Simulation summary

Crystal, System, Method, Remark, Result
amorphous In-Zn oxide (In:Zn = 2:1), "O atom (bonded to 2 In and 1 Zn; to 2 In and 2 Zn without the defect; 3.11 Å from the defect) at an O vacancy (charge +2; the missing O was bonded to 3 In; nearest metals In at 2.3 Å, In at 2.3 Å, In at 2.4 Å, Zn at 3.1 Å and In at 3.6 Å)", LAK on r²SCAN geometries, such values missed their lab check; a learned potential made the glass, quadrupole coupling C_Q of ¹⁷O 3.45 MHz
amorphous In-Ga-Zn oxide (In:Ga:Zn = 1:4:1), "O atom (bonded to 1 In and 2 Ga at 1.86 to 2.19 Å), defect-free, quenched sample 7", HSE06 on r²SCAN geometries, such values missed their lab check; a learned potential made the glass, quadrupole coupling C_Q of ¹⁷O -2.68 MHz
a-In-Ga-O (cation ratio In:Ga = 1:5), "O atom (bonded to 1 In and 2 Ga; 3.96 Å from the defect) at an O vacancy holding one H (charge -1; as H on metal; the missing O was bonded to 1 In and 2 Ga; nearest metals Ga at 1.7 Å, In at 1.9 Å, Ga at 2.1 Å, Ga at 3.1 Å and Ga at 3.6 Å)", LAK on r²SCAN geometries, "such values missed their lab check; a learned potential made the glass; metals trap two of the electrons, and in HSE06 such forms are almost never as stable as charge +1", quadrupole coupling C_Q of ¹⁷O 4.12 MHz
a-Ga-Zn-O (cation ratio Ga:Zn = 1:5), "O atom (bonded to 2 Ga and 1 Zn; 3.02 Å from the defect) at an O vacancy (charge 0; the missing O was bonded to 2 Ga and 1 Zn; nearest metals Ga at 1.6 Å, Ga at 1.8 Å, Zn at 2.5 Å, Zn at 3.0 Å and Zn at 3.4 Å)", HSE06 on r²SCAN geometries, "such values missed their lab check; a learned potential made the glass; the sign means little, as η is near 1", quadrupole coupling C_Q of ¹⁷O 4.79 MHz
amorphous oxide with a metal composition of In:Ga:Zn = 2:3:1, "O atom (bonded to 2 In, 1 Ga and 1 Zn; 3.05 Å from the defect) at an O vacancy (charge 0; the missing O was bonded to 2 In and 1 Ga; nearest metals Ga at 1.5 Å, In at 2.4 Å, In at 2.5 Å, Zn at 2.9 Å and Ga at 2.9 Å)", DFT-r2SCAN, such values missed their lab check; a learned potential made the glass, quadrupole coupling C_Q of ¹⁷O -2.06 MHz; field-gradient asymmetry η 0.50
a-Ga-Zn-O (cation ratio Ga:Zn = 2:1), "O atom (bonded to 2 Ga at 1.83 to 1.84 Å), defect-free, quenched sample 7", DFT-r2SCAN, such values missed their lab check; a learned potential made the glass, quadrupole coupling C_Q of ¹⁷O -5.81 MHz; field-gradient asymmetry η 0.43
amorphous In-Ga-Zn oxide (In:Ga:Zn = 3:2:1), "O atom (bonded to 1 In, 2 Ga and 1 Zn; 2.64 Å from the defect) at interstitial H (charge -1; as H on metal; nearest metals In at 1.8 Å, Ga at 1.9 Å, Ga at 2.3 Å, In at 2.6 Å and Ga at 3.7 Å)", HSE06 on r²SCAN geometries, "such values missed their lab check; a learned potential made the glass; usually not the lowest form at this charge; includes a lasting rearrangement of the glass; the sign means little, as η is near 1", quadrupole coupling C_Q of ¹⁷O -3.27 MHz
amorphous In-Ga oxide (In:Ga = 3:1), "O atom (bonded to 3 In; 2.61 Å from the defect) at an O vacancy holding one H (charge -1; as H on metal; the missing O was bonded to 2 In and 2 Ga; nearest metals Ga at 1.8 Å, In at 2.3 Å, In at 2.6 Å, Ga at 3.4 Å and Ga at 3.5 Å)", LAK on r²SCAN geometries, "such values missed their lab check; a learned potential made the glass; the structure isn't a minimum in HSE06; it may ionize in a larger cell; metals trap two of the electrons, and in HSE06 such forms are almost never as stable as charge +1; includes a lasting rearrangement of the glass", quadrupole coupling C_Q of ¹⁷O 4.32 MHz
amorphous oxide with a metal composition of In:Ga:Zn = 1:3:6, "O atom (bonded to 1 In, 1 Ga and 1 Zn; 3.07 Å from the defect) at an O vacancy holding one H (charge -1; as H on metal; the missing O was bonded to 1 In, 1 Ga and 2 Zn; nearest metals Zn at 1.5 Å, Ga at 1.7 Å, Zn at 2.0 Å, In at 2.6 Å and Ga at 3.5 Å)", DFT-r2SCAN, "such values missed their lab check; a learned potential made the glass; metals trap two of the electrons, and in HSE06 such forms are almost never as stable as charge +1; the sign means little, as η is near 1", quadrupole coupling C_Q of ¹⁷O 4.32 MHz; field-gradient asymmetry η 0.91
amorphous oxide with a metal composition of In:Ga:Zn = 10:1:1, "O atom (bonded to 2 In and 2 Zn; 3.84 Å from the defect) at interstitial H (charge -1; as a hydroxyl; nearest metals In at 2.7 Å, In at 2.8 Å, Zn at 2.9 Å, In at 3.2 Å and In at 3.3 Å)", LAK on r²SCAN geometries, "such values missed their lab check; a learned potential made the glass; it may ionize in a larger cell; metals trap two of the electrons, and in HSE06 such forms are almost never as stable as charge +1", quadrupole coupling C_Q of ¹⁷O -2.15 MHz
amorphous Ga-Zn oxide (Ga:Zn = 5:1), "O atom (bonded to 3 Ga; 3.79 Å from the defect) at an O vacancy holding two H (charge +2; as one H on metal and a hydroxyl; the missing O was bonded to 3 Ga; nearest metals Ga at 1.6 Å, Ga at 2.6 Å, Ga at 3.0 Å, Ga at 3.3 Å and Ga at 3.3 Å)", LAK on r²SCAN geometries, such values missed their lab check; a learned potential made the glass, quadrupole coupling C_Q of ¹⁷O 4.60 MHz
a-Ga-Zn-O (cation ratio Ga:Zn = 1:2), "O atom (bonded to 4 Zn at 1.87 to 2.06 Å), defect-free, quenched sample 4", HSE06 on r²SCAN geometries, such values missed their lab check; a learned potential made the glass, quadrupole coupling C_Q of ¹⁷O -2.82 MHz